CrHf2CN2 in I4mm | PBEsol | mean atomic volume 11 A^3/atom
(11-20) AlInCu2O4 surface in R-3m, 6.1 Å film | PBEsol | ionisation energy 4.6 eV
(11-20) SnTiSe surface in P3m1, 8.4 Å film | PBE | vacuum work function 4.3 eV
Sn2Si2CGe3 in Pmm2 | PBE | density of electronic states g(E) within roughly 0.4 eV on either side of the Fermi level 0.125 states/eV per atom
Ga3In3Se4Te2 in Cm, free-standing 2D crystal, 2 layers | revPBE+D3(BJ) (remark: doubtful) | ionisation energy 5.2 eV
(100) WGeSi surface in I4mm, 8.1 Å film | LDA | vacuum work function 5.1 eV
B2 ZrRu in Pm-3m | PBE | density of electronic states g(E) within roughly 0.4 eV on either side of the Fermi level 0.358 states/eV per atom
(100) Ir3V surface in I4/mmm, 3.8 Å film | PET-MAD-S 1.6 (machine-learned potential) | surface energy per unit area 3.0 J/m2
beta-Y2Si2O7 in C2/m, (110) surface, 10.8 Å film | PBE | electron affinity (EA) 2.1 eV
MoWTaS6, free-standing 2D crystal | PBEsol | density of electronic states g(E) within roughly 0.4 eV on either side of the Fermi level 0.312 states/eV per atom
NiNa5SO2 in P4/mmm, neutral missing nickel atom (v_{Ni}), 36-atom cell, from the pure elements | PBEsol | E_f 1.5 eV
La4HfZr3O14 in R-3m | r2SCAN | bulk modulus B 171 GPa
W4SeTe7 in Pm | LDA (remark: doubtful: it includes the strain energy of another functional's geometry) | E_f -0.1 eV/atom
Ti4InAlC2 in P-6m2, neutral Al vacancy, under -1.5% of biaxial strain in the (0001) plane, 32-atom cell | LDA | density of electronic states g(E) within roughly 0.4 eV on either side of the Fermi level 0.519 states/eV per atom
VO2 (vanadium dioxide), (100) slab, about 11 Å thick, with Se for the outermost O | HSE06+D3(BJ)-ATM | calculated electronic band gap 0.0 eV
CoIrRu in P3m1, neutral missing ruthenium atom (v_{Ru}), 27-atom cell, from the pure elements | LDA | E_f 2.2 eV
CuY, (110) slab, about 7 Å thick, with Sc for the outermost Y | PBEsol | vacuum work function 3.5 eV
Cd4P6ICl in C2 | r2SCAN+rVV10 | directional harmonic mean hole mass ⟨1/m_h*⟩⁻¹ 0.533 mₑ
2H-WSSe, free-standing 2D crystal, 3 layers | PBE (remark: doubtful) | ionisation energy 3.5 eV
AlCrTaC in P-3m1 | r2SCAN (remark: doubtful: the average over energy may be far from the value at the Fermi level itself, and can even change the other way) | density of electronic states g(E) within roughly 0.4 eV on either side of the Fermi level 0.499 states/eV per atom
ThCr2Si2-type Zn2BaAs2, neutral missing arsenic atom (v_{As}), 25-atom cell, from the pure elements | r2SCAN (remark: doubtful: it includes the strain energy of another functional's geometry) | E_f 2.2 eV
Cd2SSe in P3m1, (11-20) surface, 8.6 Å film | PBE+D3(BJ) | electron affinity (EA) 4.3 eV
(11-20) CuRhCs4C4 surface in P-3m1, 5.6 Å film | PBEsol | electron affinity (EA) 0.8 eV
Pt2VSe6 in C2/m, free-standing 2D crystal, 1 layer | PBE+D3(BJ) | E_f -0.2 eV/atom